HSE run on CeOS [P4/nmm, tetragonal] finished: calculated VBM–CBM gap = 0.95 eV
GW (G0W0 from r²SCAN) run on half-Heusler ZrCoBi finished: calculated VBM–CBM gap = 1.11 eV
HSE run on TiNiP2 [P4/nmm, tetragonal] finished: calculated VBM–CBM gap = 0.00 eV
HSE run on NaPd6InO8 [Pm-3, cubic] finished: calculated VBM–CBM gap = 0.56 eV
HSE run on Na2RuO3 [C2/m, monoclinic] finished: calculated VBM–CBM gap = 2.14 eV
HSE run on WSi2O6 [C2/c] finished: calculated VBM–CBM gap = 1.72 eV
r²SCAN run on Ru2AlP [P4/mmm, tetragonal] finished: calculated VBM–CBM gap = 0.00 eV
HSE run on CaBi2TcO6 [P21/c, monoclinic] finished: calculated VBM–CBM gap = 2.75 eV
HSE run on LaAuO2 [R-3m, rhombohedral] finished: calculated VBM–CBM gap = 3.72 eV
HSE run on RbPuTe4 [P4/nbm, tetragonal] finished: calculated VBM–CBM gap = 1.19 eV
HSE run on YAuO3 [Pbcm, orthorhombic] finished: calculated VBM–CBM gap = 3.77 eV
r²SCAN+rVV10 run on LiSiH6I [P1, triclinic] finished: calculated VBM–CBM gap = 5.21 eV
HSE run on Sr2NbWN5 [Cmc21] finished: calculated VBM–CBM gap = 3.01 eV
r²SCAN+rVV10 run on PtP2S6 [R3, rhombohedral] finished: calculated VBM–CBM gap = 1.44 eV
r²SCAN+rVV10 run on CsTlO [C2/m, monoclinic] finished: calculated VBM–CBM gap = 1.77 eV
HSE run on CoGa(BO3)2 [R-3, rhombohedral] finished: calculated VBM–CBM gap = 4.25 eV
GW (G0W0 from HSE06) run on Nb2Ru3Si2 [R3m, rhombohedral] finished: calculated VBM–CBM gap = 0.40 eV
HSE run on PuP2O6F2 [C2/m, monoclinic] finished: calculated VBM–CBM gap = 3.00 eV
r²SCAN run on ErP5O14 [C2/c, monoclinic] (remark: 4f levels left out) finished: calculated VBM–CBM gap = 6.28 eV
HSE run on ZnHf4N2S [P-6m2, hexagonal] finished: calculated VBM–CBM gap = 0.00 eV
HSE run on RbPbBr3 [Cmcm, orthorhombic] finished: calculated VBM–CBM gap = 3.55 eV
r²SCAN+rVV10 run on Tl2PbTe2 [R-3m, rhombohedral] finished: calculated VBM–CBM gap = 0.63 eV
HSE run on AuF [Pnma, orthorhombic] finished: calculated VBM–CBM gap = 0.19 eV
HSE run on BaCo(CO3)F2 [P63, hexagonal] finished: calculated VBM–CBM gap = 5.05 eV
r²SCAN+rVV10 run on LaAuSbS [R-3m, rhombohedral] finished: calculated VBM–CBM gap = 0.00 eV
HSE run on Sr2ZnO3 [Pnma, orthorhombic] finished: calculated VBM–CBM gap = 4.30 eV
r²SCAN+rVV10 run on C10H10CoN12O2 [P21/c] finished: calculated VBM–CBM gap = 1.67 eV
HSE run on CsLi4NbO5 [P-1] finished: calculated VBM–CBM gap = 5.26 eV
HSE run on LiTl2PS4 [Fddd, orthorhombic] finished: calculated VBM–CBM gap = 2.74 eV
HSE run on C5H5NICl [P21/m, monoclinic] finished: calculated VBM–CBM gap = 3.06 eV
HSE run on Ca2Br3Cl [P-3m1, trigonal] finished: calculated VBM–CBM gap = 5.95 eV
HSE run on HfP2S6 [Fdd2, orthorhombic] finished: calculated VBM–CBM gap = 3.24 eV